Simulation summary

formula  space group  case  functional  result
Na3W7N12  P-31m  neutral N vacancy  r2SCAN meta-GGA  change in total supercell magnetisation on introducing a vacancy 0.00 μB
MgBe7Si8P16  P-4  (100) surface  r2SCAN meta-GGA  surface formation energy 1.11 J/m2
hexagonal BiSbSm2  P63mc  without spin polarization  r2SCAN meta-GGA  mass per unit volume 8.07 g/cm3; electronic DOS g(EF) 0.13 per eV per atom
Ru2Ir3B3  Amm2  -  r2SCAN meta-GGA  calculated band-gap energy 0.00 eV
tetragonal AlAs2Cs2Li  P-4m2  -  HSE06 hybrid DFT  calculated band-gap energy 1.13 eV
orthorhombic AlGaLa2N4  Pbca  -  r2SCAN meta-GGA  calculated band-gap energy 2.46 eV
rhombohedral AgBiS2(10-14)  R-3m  -  r2SCAN+rVV10  VBM depth below vacuum 4.58 eV
triclinic Ge3K2PS11Sc12  P1  -  r2SCAN meta-GGA  bulk modulus B 60 GPa